Simulation summary

* NaSi17 type-II silicon clathrate: DFT-r2SCAN EFG V_zz (Na) 0.00 ×10²¹ V/m²
* BaSrCa2Pt [P4/mmm]: DFT-r2SCAN EFG V_zz (Ba) -9.24 ×10²¹ V/m², Ba quadrupolar asymmetry parameter η_Q 0.00, modulus of the barium nuclear quadrupole coupling e²Qq/h 52.7 MHz, highest nuclear quadrupole resonance frequency of barium 26.4 MHz, EFG V_zz (Sr) -1.11 ×10²¹ V/m², Sr quadrupolar asymmetry parameter η_Q 0.00